Computed values

- HfN (hafnium nitride) in P6_3/mmc, (10-10) facet, 10.8 Å film: DFT-PBEsol E_surf 2.44 J m-2
- intermetallic CaMgIn in P4/nmm, (100) facet, 8.9 Å film: DFT (LDA) (remark: doubtful: it includes the strain energy of another functional's geometry) E_surf 0.83 J m-2
- Mg2C in Fm-3m, (111) surface, 15.7 Å film: DFT-PBEsol E_surf 0.96 J m-2
- intermetallic V7Co6 in R-3m, (10-11) facet, 8.0 Å film: vdW-DF2 (remark: doubtful: it includes the strain energy of another functional's geometry) E_surf 2.46 J m-2